Calculations on Mn substituting for Fe in UFe2P2 (I4/mmm) (1 in 10) with PBEsol yield an electronic DOS in a window of about ±0.4 eV centered on the Fermi energy of 1.475 states/eV per atom and a near-E_F spin polarization of 7.28 %.